First-principles data

Within r2SCAN, monoclinic In₂RaO₄ (P2₁/m) is found to have an n-type DOS effective mass of 0.29 m₀, an effective density of states in the conduction band at 300 K of 3.9e+18 per cm³, an energy separation to the next conduction band of 2.08 eV, a m_h of 2.6 m₀, a hole density-of-states effective mass of 5.3 m₀ and a hole effective density of states (Nv) at 300 K of 3e+20 per cm³. C12H14B2F8N2 (P21/c) was studied in r²SCAN+rVV10, where its n-type DOS effective mass equals 16 m₀, its effective density of states in the conduction band at 300 K equals 1.7e+21 per cm³, its energy separation to the next conduction band equals 0.00 eV, its m_h equals 4.7 m₀, its hole density-of-states effective mass equals 5.3 m₀ and its hole effective density of states (Nv) at 300 K equals 3e+20 per cm³. monoclinic Co₂TlSbCl₈ (C2/m) was studied in r²SCAN+U+rVV10, where its n-type DOS effective mass equals 11 m₀, its effective density of states in the conduction band at 300 K equals 9.3e+20 per cm³, its energy offset of the next same-spin conduction band equals 0.25 eV, its m_h equals 5.1 m₀, its hole density-of-states effective mass equals 9.2 m₀ and its hole effective density of states (Nv) at 300 K equals 7e+20 per cm³. cubic Sc₂Pd₂O₇ (Fd3̄m) was studied in r2SCAN, where its n-type DOS effective mass equals 1.7 m₀, its effective density of states in the conduction band at 300 K equals 5.8e+19 per cm³, its energy separation to the next conduction band equals 0.00 eV, its m_h equals 2.4 m₀, its hole density-of-states effective mass equals 7.2 m₀ and its hole effective density of states (Nv) at 300 K equals 4.8e+20 per cm³. Within r²SCAN+U, cubic ScCoLa₂O₆ (Fm3̄m) is found to have an n-type DOS effective mass of 1.5 m₀, an effective density of states in the conduction band at 300 K of 4.7e+19 per cm³, an energy separation to the next conduction band of 0.00 eV, a m_h of 5.0 m₀, a hole density-of-states effective mass of 17 m₀ and a hole effective density of states (Nv) at 300 K of 1.7e+21 per cm³. triclinic C₁₁H₈N₄O₇ (P1̄) was studied in r²SCAN+rVV10, where its n-type DOS effective mass equals 5.3 m₀, its effective density of states in the conduction band at 300 K equals 3.1e+20 per cm³, its energy separation to the next conduction band equals 0.05 eV, its m_h equals 5.7 m₀, its hole density-of-states effective mass equals 7.9 m₀ and its hole effective density of states (Nv) at 300 K equals 5.5e+20 per cm³. CuZn3W4O16 (P2) was studied in r2SCAN, where its n-type DOS effective mass equals 3.0 m₀, its effective density of states in the conduction band at 300 K equals 1.3e+20 per cm³, its energy offset of the next same-spin conduction band equals 1.64 eV, its E_CBM(opposite spin) − E_CBM equals 1.67 eV, its m_h equals 5.8 m₀ and its hole density-of-states effective mass equals 3.2 m₀. Within r²SCAN+U, rhombohedral K₂MnC₂O₆ (R3̄m) is found to have an n-type DOS effective mass of 1.1 m₀, an effective density of states in the conduction band at 300 K of 2.9e+19 per cm³, an energy offset of the next same-spin conduction band of 0.65 eV, a m_h of 2.1 m₀, a hole density-of-states effective mass of 4.7 m₀ and a hole effective density of states (Nv) at 300 K of 2.5e+20 per cm³. Within r²SCAN+rVV10, monoclinic C₄H₁₀Co₂Cs₂O₁₂P₄ (P2₁/c) is found to have an n-type DOS effective mass of 24 m₀, an effective density of states in the conduction band at 300 K of 3e+21 per cm³, an energy offset of the next same-spin conduction band of 0.00 eV, a hole density-of-states effective mass of 20 m₀, a hole effective density of states (Nv) at 300 K of 2.3e+21 per cm³ and a ΔE to next VB (same spin) of 0.00 eV. Within r²SCAN+rVV10, monoclinic Y₂TmRb₃Se₆ (C2/m) is found to have an n-type DOS effective mass of 1.3 m₀, an effective density of states in the conduction band at 300 K of 3.9e+19 per cm³, an energy separation to the next conduction band of 0.32 eV, a m_h of 0.74 m₀, a hole density-of-states effective mass of 1.4 m₀ and a hole effective density of states (Nv) at 300 K of 4.3e+19 per cm³. Within r2SCAN, monoclinic Ba₂AgP₂O₈ (C2/m) is found to have an n-type DOS effective mass of 6.3 m₀, an effective density of states in the conduction band at 300 K of 4e+20 per cm³, an energy offset of the next same-spin conduction band of 3.23 eV, a m_h of 4.1 m₀, a hole density-of-states effective mass of 6.0 m₀ and a hole effective density of states (Nv) at 300 K of 3.7e+20 per cm³. orthorhombic rhodium vanadate (RhVO₄) (Cmcm) was studied in r2SCAN, where its n-type DOS effective mass equals 2.0 m₀, its effective density of states in the conduction band at 300 K equals 7.4e+19 per cm³, its energy separation to the next conduction band equals 0.55 eV, its m_h equals 1.8 m₀, its hole density-of-states effective mass equals 3.5 m₀ and its hole effective density of states (Nv) at 300 K equals 1.7e+20 per cm³. orthorhombic W₂O₁₁P₂ (Pnma) was studied in r2SCAN, where its n-type DOS effective mass equals 5.0 m₀, its effective density of states in the conduction band at 300 K equals 2.8e+20 per cm³, its energy separation to the next conduction band equals 0.00 eV, its m_h equals 7.0 m₀, its hole density-of-states effective mass equals 9.4 m₀ and its hole effective density of states (Nv) at 300 K equals 7.2e+20 per cm³. Within r²SCAN+rVV10, PbGe3Br8 (R-3m) is found to have an n-type DOS effective mass of 0.54 m₀, an effective density of states in the conduction band at 300 K of 9.9e+18 per cm³, an energy separation to the next conduction band of 0.87 eV, a m_h of 1.8 m₀, a hole density-of-states effective mass of 5.1 m₀ and a hole effective density of states (Nv) at 300 K of 2.9e+20 per cm³. Within r2SCAN, rhombohedral InScSeS (R3m) is found to have an n-type DOS effective mass of 1.8 m₀, an effective density of states in the conduction band at 300 K of 6.1e+19 per cm³, an energy separation to the next conduction band of 0.67 eV, a m_h of 0.34 m₀, a hole density-of-states effective mass of 0.48 m₀ and a hole effective density of states (Nv) at 300 K of 8.4e+18 per cm³. orthorhombic InSr₂SbS₅ (Cmc2₁) was studied in r²SCAN+rVV10, where its n-type DOS effective mass equals 1.1 m₀, its effective density of states in the conduction band at 300 K equals 3.1e+19 per cm³, its energy separation to the next conduction band equals 0.00 eV, its m_h equals 0.65 m₀, its hole density-of-states effective mass equals 1.1 m₀ and its hole effective density of states (Nv) at 300 K equals 2.8e+19 per cm³. Within r²SCAN+rVV10, triclinic TaTlH₂Cl₈ (P1̄) is found to have an n-type DOS effective mass of 3.8 m₀, an effective density of states in the conduction band at 300 K of 1.9e+20 per cm³, an energy separation to the next conduction band of 0.01 eV, a m_h of 1.2 m₀, a hole density-of-states effective mass of 3.0 m₀ and a hole effective density of states (Nv) at 300 K of 1.3e+20 per cm³. Within r²SCAN+rVV10, triclinic C₉H₂₀Cl₂O₄Ti (P1̄) is found to have an n-type DOS effective mass of 21 m₀, an effective density of states in the conduction band at 300 K of 2.3e+21 per cm³, an energy separation to the next conduction band of 0.05 eV, a m_h of 13 m₀, a hole density-of-states effective mass of 11 m₀ and a hole effective density of states (Nv) at 300 K of 8.7e+20 per cm³. Within r²SCAN+U, MnZr4(PO4)6 (R-3) is found to have an n-type DOS effective mass of 4.6 m₀, an effective density of states in the conduction band at 300 K of 2.4e+20 per cm³, an energy offset of the next same-spin conduction band of 0.28 eV, an E_CBM(opposite spin) − E_CBM of 0.27 eV, a m_h of 4.8 m₀ and a hole density-of-states effective mass of 7.6 m₀. Na3LiTc2O6 (C2/m) was studied in r2SCAN, where its n-type DOS effective mass equals 11 m₀, its effective density of states in the conduction band at 300 K equals 9.7e+20 per cm³, its energy offset of the next same-spin conduction band equals 0.04 eV, its m_h equals 8.8 m₀, its hole density-of-states effective mass equals 9.6 m₀ and its hole effective density of states (Nv) at 300 K equals 7.5e+20 per cm³. Within r2SCAN, trigonal GaSiO₃ (P3̄1m) is found to have an n-type DOS effective mass of 0.42 m₀, an effective density of states in the conduction band at 300 K of 6.9e+18 per cm³, an energy separation to the next conduction band of 1.92 eV, a m_h of 0.66 m₀, a hole density-of-states effective mass of 0.89 m₀ and a hole effective density of states (Nv) at 300 K of 2.1e+19 per cm³. Within r²SCAN+rVV10, monoclinic Np₂KBr₆ (C2/m) is found to have an n-type DOS effective mass of 11 m₀, an effective density of states in the conduction band at 300 K of 9e+20 per cm³, an energy offset of the next same-spin conduction band of 0.15 eV, an E_CBM(opposite spin) − E_CBM of 0.89 eV, a m_h of 4.5 m₀ and a hole density-of-states effective mass of 2.9 m₀. rhombohedral InLi₂NaBr₆ (R3) was studied in r²SCAN+rVV10, where its n-type DOS effective mass equals 0.66 m₀, its effective density of states in the conduction band at 300 K equals 1.3e+19 per cm³, its energy separation to the next conduction band equals 3.03 eV, its m_h equals 4.1 m₀, its hole density-of-states effective mass equals 9.8 m₀ and its hole effective density of states (Nv) at 300 K equals 7.7e+20 per cm³. C6H13N3O2S (P-1) was studied in r²SCAN+rVV10, where its n-type DOS effective mass equals 17 m₀, its effective density of states in the conduction band at 300 K equals 1.8e+21 per cm³, its energy separation to the next conduction band equals 0.00 eV, its m_h equals 3.8 m₀, its hole density-of-states effective mass equals 3.3 m₀ and its hole effective density of states (Nv) at 300 K equals 1.5e+20 per cm³. cubic AlRhFeZr (F4̄3m) was studied in r2SCAN, where its n-type DOS effective mass equals 3.1 m₀, its effective density of states in the conduction band at 300 K equals 1.4e+20 per cm³, its energy offset of the next same-spin conduction band equals 0.00 eV, its m_h equals 0.39 m₀, its hole density-of-states effective mass equals 1.4 m₀ and its hole effective density of states (Nv) at 300 K equals 4.3e+19 per cm³. Within r2SCAN, monoclinic PbRbPO₄ (P2₁/m) is found to have an n-type DOS effective mass of 2.8 m₀, an effective density of states in the conduction band at 300 K of 1.2e+20 per cm³, an energy separation to the next conduction band of 0.10 eV, a m_h of 3.4 m₀, a hole density-of-states effective mass of 6.6 m₀ and a hole effective density of states (Nv) at 300 K of 4.3e+20 per cm³. monoclinic Pu₃Ba₄LiO₁₂ (C2/m) was studied in r2SCAN, where its n-type DOS effective mass equals 9.0 m₀, its effective density of states in the conduction band at 300 K equals 6.7e+20 per cm³, its energy offset of the next same-spin conduction band equals 0.00 eV, its E_CBM(opposite spin) − E_CBM equals 0.05 eV, its m_h equals 3.2 m₀ and its hole density-of-states effective mass equals 2.2 m₀. tetragonal ordered Li₂Se₀.₅S₀.₅ (I4₁/amd) was studied in r2SCAN, where its n-type DOS effective mass equals 0.70 m₀, its effective density of states in the conduction band at 300 K equals 1.5e+19 per cm³, its energy separation to the next conduction band equals 0.00 eV, its m_h equals 1.2 m₀, its hole density-of-states effective mass equals 2.5 m₀ and its hole effective density of states (Nv) at 300 K equals 1e+20 per cm³. CsFeOsO6 (P312) was studied in r²SCAN+U, where its n-type DOS effective mass equals 1.9 m₀, its effective density of states in the conduction band at 300 K equals 6.4e+19 per cm³, its energy offset of the next same-spin conduction band equals 0.28 eV, its m_h equals 7.8 m₀, its hole density-of-states effective mass equals 12 m₀ and its hole effective density of states (Nv) at 300 K equals 1.1e+21 per cm³. hexagonal DySrSi₄N₇ (P6₃mc) was studied in r2SCAN, where its n-type DOS effective mass equals 0.47 m₀, its effective density of states in the conduction band at 300 K equals 8.2e+18 per cm³, its energy separation to the next conduction band equals 0.19 eV, its m_h equals 1.9 m₀, its hole density-of-states effective mass equals 5.0 m₀ and its hole effective density of states (Nv) at 300 K equals 2.8e+20 per cm³. monoclinic FeMnLaCaO₆ (Pc) was studied in r²SCAN+U, where its n-type DOS effective mass equals 2.5 m₀, its effective density of states in the conduction band at 300 K equals 1e+20 per cm³, its energy offset of the next same-spin conduction band equals 0.00 eV, its E_CBM(opposite spin) − E_CBM equals 0.02 eV, its m_h equals 1.0 m₀ and its hole density-of-states effective mass equals 1.8 m₀. Na3Rh3PuS8 (R-3m) was studied in r2SCAN, where its n-type DOS effective mass equals 1.0 m₀, its effective density of states in the conduction band at 300 K equals 2.7e+19 per cm³, its energy offset of the next same-spin conduction band equals 0.07 eV, its m_h equals 8.9 m₀, its hole density-of-states effective mass equals 6.9 m₀ and its hole effective density of states (Nv) at 300 K equals 4.6e+20 per cm³.